At the r2SCAN meta-GGA level, Ba5SSe4 (space group Immm) (remark: doubtful) shows a mean electron effective mass of 0.43 m_e.